- wurtzite GaN [P63mc], Cd on Ga's site next to interstitial Ga, charge +1, spin 1/2, about Cs symmetry, nucleus: N with 4 Ga at 1.93 to 1.99 Å, 1.93 Å from the atom with the most spin: DD-PBE0 on HSE06 geometries (remark: this charge is never the stable one) isotropic part of the nitrogen-14 hyperfine tensor 29.6 MHz, ¹⁴N anisotropic hyperfine constant b (A∥ = a + 2b) 4.20 MHz, ¹⁴N nuclear quadrupole coupling constant -1.45 MHz, Voronoi atomic spin population ρ 0.080 electrons